[PBE0-D3(BJ)/SMD//B3LYP-D4 with 12 explicit outer waters] [Ni(NH₃)₂(H₂O)₄]³⁺/[Ni(NH₃)₂(H₂O)₄]²⁺ redox couple in water (remark: the method's mean absolute error on like measurements is 0.19 V): standard redox potential (vs. SHE) = 2.28 V
[r2SCAN-D4/SMD//B3LYP-D4 with 12 explicit outer waters] combined e⁻ and H⁺ addition to [TiOF₃(OH)]²⁻ forming [TiF₃(OH)₂]²⁻ in aqueous solution (remark: the method's mean absolute error on like measurements is 0.30 V): standard redox potential (vs. SHE) = -1.16 V
[r2SCAN-D4/SMD//B3LYP-D4 with 12 explicit outer waters] single-electron reduction of the [WOCl(OH)₃(H₂O)]⁻ anion to the [WCl(OH)₅]²⁻ dianion in aqueous solution (remark: the method's mean absolute error on like measurements is 0.30 V): standard redox potential (vs. SHE) = -1.50 V
[LC-ωPBE-D3(BJ)/SMD//B3LYP-D4 with no outer waters and a literature proton hydration energy] aqueous half-reaction [Cu(HO2)(H2O)5]²⁺ + e⁻ ⇌ [Cu(HO2)(H2O)4]⁺ + H2O, ligand, in any protonation state: peroxide (remark: the same calculation in ωB97M-V/SMD missed its lab check; the method's mean absolute error on like measurements is 0.44 V; a ligand is largely a radical, so the oxidation state is only formal): standard redox potential (vs. SHE) = 1.36 V
[ωB97M-V/C-PCM//B3LYP-D4 with no outer waters] the aqueous half-reaction [WOF5]⁻ + H⁺ + e⁻ ⇌ [WF5(OH)]⁻ (remark: the same calculation in ωB97M-V/SMD missed its lab check): standard redox potential (vs. SHE) = -0.45 V
[PBE0-D3(BJ)/SMD//B3LYP-D4 with 12 explicit outer waters] the aqueous half-reaction [TiOF(H2O)4]⁺ + H⁺ + e⁻ ⇌ [TiF(OH)(H2O)4]⁺ (remark: the method's mean absolute error on like measurements is 0.19 V): standard redox potential (vs. SHE) = 0.12 V
[ωB97M-V/C-PCM//B3LYP-D4 with no outer waters and a literature proton hydration energy] aqueous half-reaction [WOF(OH)3]⁻ + H2O + e⁻ ⇌ [WF(OH)5]²⁻ (remark: the same calculation in ωB97M-V/SMD missed its lab check): standard redox potential (vs. SHE) = -1.95 V
[PBE0-D3(BJ)/SMD//B3LYP-D4 with 12 explicit outer waters] electrochemical reduction of [TeOF(OH)₄]⁻(aq) to [TeOF(OH)₂]⁻(aq) + 2 H₂O by 2 e⁻ and 2 H⁺ (remark: the method's mean absolute error on like measurements is 0.19 V; a species may have a lower form): standard redox potential (vs. SHE) = 1.04 V
[LC-ωPBE-D3(BJ)/SMD//B3LYP-D4 with no outer waters and a literature proton hydration energy] electrode reaction [Ru(C₆H₅O₇)(H₂O)₃](aq) + e⁻ → [Ru(C₆H₅O₇)(H₂O)₃]⁻(aq), ligand, in any protonation state: citrate (remark: the same calculation in ωB97M-V/SMD missed its lab check; the method's mean absolute error on like measurements is 0.44 V): standard redox potential (vs. SHE) = -0.30 V
[r2SCAN-D4/SMD//B3LYP-D4 with 12 explicit outer waters] reduction of aqueous [GeF(OH)₃(H₂O)] by 2 electrons and 2 H⁺ to give [GeF(OH)(H₂O)] and 2 H₂O (remark: the method's mean absolute error on like measurements is 0.30 V): standard redox potential (vs. SHE) = -0.30 V
[ωB97M-V/SMD//B3LYP-D4 with no outer waters and a literature proton hydration energy] the aqueous half-reaction [WOF2(OH)(H2O)2] + e⁻ ⇌ [WF2(OH)3(H2O)]⁻ (remark: this method missed its lab check; the method's mean absolute error on like measurements is 0.49 V): standard redox potential (vs. SHE) = -0.95 V
[ωB97M-V/C-PCM//B3LYP-D4 with no outer waters] combined e⁻ and H⁺ addition to [TiOF(OH)₃]²⁻ forming [TiF(OH)₄]²⁻ in aqueous solution (remark: the same calculation in ωB97M-V/SMD missed its lab check): standard redox potential (vs. SHE) = -0.58 V